Computed values

Q: What does r²SCAN+rVV10 give for H2 adsorbed on amorphous SiO2 at a coverage of 4.1 OH/nm² after conversion of one O-H* site to O-Mo(NᵗBu)₂(NMe₂)* by Mo(NᵗBu)₂(NMe₂)₂ with release of HNMe₂ (lateral cell area: 1.45 nm²) (remark: one patch of a glass that a learned potential made; the slab has a lower form)?
A: The shortest distance from the molecule's H to the surface's Si is 3.31 Å and the q_Bader of the adsorbed molecule is 0.00 e.